Computed values

Task: estimate the DFT-r2SCAN result for Fe5Ni6Ge (#123).
Answer: heat of formation -0.1 eV atom⁻¹

Task: estimate the DFT-r2SCAN result for RhSi2O(PO4)3 (#150).
Answer: heat of formation -2.3 eV atom⁻¹

Q: What does B3LYP give for Y8TiV7O32 (#82)?
A: The heat of formation is -3.3 eV atom⁻¹.

Q: What does DFT-r2SCAN give for NbNi (#166)?
A: The heat of formation is -0.2 eV atom⁻¹.
Experimentally, NbNi (phase not stated) has a formation enthalpy of -45.2 kJ/mol.

Q: What does DFT-HSE06 give for Bi4Si5CO18 (Pm)?
A: The heat of formation is -2.1 eV atom⁻¹.

Q: What does r²SCAN+rVV10 give for FeV2Se5 (Cmcm)?
A: The heat of formation is -0.7 eV atom⁻¹.

Q: What does DFT-HSE06 give for Mg2VO3 (#12)?
A: The heat of formation is -2.7 eV atom⁻¹.

Task: estimate the r²SCAN+rVV10 result for WB4 (tungsten tetraboride) (#194).
Answer: heat of formation -0.2 eV atom⁻¹

Q: What does DFT-r2SCAN give for CaGaH5 (P21)?
A: The heat of formation is -0.3 eV atom⁻¹.

Q: What does DFT-r2SCAN give for Sc4SeS3 (Cmmm)?
A: The heat of formation is -2.0 eV atom⁻¹.

Task: estimate the DFT-r2SCAN result for K6Pb2O5 (P-1).
Answer: heat of formation -1.4 eV atom⁻¹

Q: What does HSEsol give for RbCu3S2 (#12)?
A: The heat of formation is -0.6 eV atom⁻¹.